Calculated properties

When a neutral In atom on Al's site in AlAs (001) (clean, c(4x4) beta reconstruction) (A = 1.28 nm² per surface cell) is calculated with rev-vdW-DF2//r2SCAN+rVV10 (remark: r2SCAN+rVV10 missed its lab check), the segregation energy from the ninth atomic layer to the third atomic layer (negative if favourable) is -0.23 eV, the segregation energy from the ninth atomic layer to the fifth atomic layer (negative if favourable) is -0.04 eV and the segregation energy from the ninth atomic layer to the seventh atomic layer (negative if favourable) is -0.04 eV.